DFT results

Within GGA-PBEsol, the (010) surface of AuAsTe [Cm] (6.0 Å film) is found to have an E_vac − EF of 4.8 eV. A thin (100)-oriented layer of TiMo2Al2 (about 10 Å thick (on the ordered crystal's own axes), with Co for the outermost Al) was studied in r²SCAN (remark: doubtful), where its E_vac − EF equals 4.2 eV. Within EV93, the (001) surface of Zr8Au [I4/mmm] (8.4 Å film) is found to have an E_vac − EF of 3.1 eV. Within SOGGA, the (1 0 1) surface plane of tetragonal Ti3WNi2 [P4/mmm, #123] (11.7 Å film) is found to have an E_vac − EF of 4.1 eV. The (1 1 0) surface plane of α-LiBi (21.3 Å film) was studied in vdW-DF-C09, where its E_vac − EF equals 3.7 eV. The (1 0 1) surface plane of tetragonal Hf4SnGe [P4/mcc, #124] (4.2 Å film) was studied in optPBE-vdW, where its E_vac − EF equals 4.0 eV. Within GGA-PBEsol, the (1 0 0) surface plane of tetragonal Sr2Pt2Pd2P3 [I-4m2, #119] (8.3 Å film) is found to have an E_vac − EF of 4.0 eV. The (1 1 0) surface plane of Heusler TiNi2Ga [Fm-3m, #225] (8.2 Å film) was studied in GGA-PBEsol, where its E_vac − EF equals 4.3 eV.